Computed values

When the TiN(100) surface with one Ti atom 2.2 Å below it replaced by B (B displaced from the lattice site after relaxation) is calculated with rev-vdW-DF2 (remark: run without spin, though it may be magnetic), the distance from B to the nearest Ti is 2.36 Å.